First-principles data

Cd2Zn3Se5 (space group I-4m2), +3.6% biaxial strain in the (001) plane by Stillinger-Weber (force field) => mean atomic volume 26 A^3/atom
VNb2WSe8 (space group Pmm2) by r2SCAN+D3(BJ) => E_form -0.9 eV atom⁻¹